First-principles data

Q: What does PBEsol give for Si: silicon with 3 N added, in charge state +1, structure b95073?
A: The energy from the start is -0.54 eV.